Computed values

With PET-OMAD-S (machine-learned potential), we obtain for Al3GaS4Te2 in Cm an E_f of -0.8 eV atom⁻¹.

With LAK, we obtain for La3LuO6 in P3m1, trigonal (remark: doubtful: it includes the strain energy of another functional's geometry) an E_f of -3.8 eV atom⁻¹.

With SevenNet-l3i5 (machine-learned potential), we obtain for AsCa2Rh3 in R-3m, rhombohedral an E_f of -0.7 eV atom⁻¹.

Calculations on P2Pd2Sr in P4/mmm, tetragonal with PET-OMat-S (machine-learned potential) yield an E_f of -0.8 eV atom⁻¹.

With r2SCAN meta-GGA, we obtain for Cd3MgO4 in Pmmm, orthorhombic an E_f of -1.6 eV atom⁻¹.

With DFT-LDA, we obtain for As2S6Sn3 in P-3, trigonal an E_f of -0.3 eV atom⁻¹.

Calculations on Au2CaGa3 in P6/mmm, hexagonal with TM yield an E_f of -0.4 eV atom⁻¹.

Calculations on TiZn3Zr2 in P4/mmm, tetragonal with PET-OMat-S (machine-learned potential) yield an E_f of -0.3 eV atom⁻¹.

With HSE06 hybrid DFT, we obtain for Mg3S2Te4Zn3 in P3m1, trigonal an E_f of -0.9 eV atom⁻¹.

Calculations on Al2Ca3GaNbO14Si2 in C2, monoclinic with DFT (PBEsol) yield an E_f of -2.9 eV atom⁻¹.

Calculations on In3PAs2 in Imm2 with DFT-LDA yield an E_f of -0.2 eV atom⁻¹.

With r2SCAN meta-GGA, we obtain for Rh2Ta in Cmcm, orthorhombic an E_f of -0.5 eV atom⁻¹.

Calculations on C2SSeTi4 in P-6m2, hexagonal with r2SCAN+SOC yield an E_f of -1.4 eV atom⁻¹.

With HSE06 hybrid DFT, we obtain for CGePb2 in P63mc, hexagonal an E_f of 1.1 eV atom⁻¹.

Calculations on C4Ge7Si3 in R3m, rhombohedral with GAM yield an E_f of 0.6 eV atom⁻¹.

With r2SCAN meta-GGA, we obtain for MoNTi in Pmn21, orthorhombic an E_f of -1.0 eV atom⁻¹.

Calculations on AuBa2Sr in Amm2, orthorhombic with r2SCAN meta-GGA yield an E_f of -0.4 eV atom⁻¹.

Calculations on Al5RhTi2 in Cmmm, orthorhombic with DFT (PBEsol) yield an E_f of -0.6 eV atom⁻¹.

Calculations on Se4Sn2TaTe2 in C2/m, monoclinic with WC (remark: doubtful: it includes the strain energy of another functional's geometry) yield an E_f of -0.4 eV atom⁻¹.

With DFT-LDA, we obtain for Rb3Se4V in I-43m, cubic an E_f of -1.0 eV atom⁻¹.

Calculations on LiRbSe in P4/nmm, tetragonal with PET-OMat-S (machine-learned potential) yield an E_f of -1.2 eV atom⁻¹.

With r2SCAN meta-GGA, we obtain for Ge5SiSn6 in Cm, monoclinic an E_f of 0.0 eV atom⁻¹.

Calculations on GeInSbSe in P3m1 with RPA@r2SCAN yield an E_f of -0.2 eV atom⁻¹.

Calculations on InMg2Rh3 in P4/mmm, tetragonal with MS-PBEl (remark: doubtful: it includes the strain energy of another functional's geometry) yield an E_f of -0.5 eV atom⁻¹.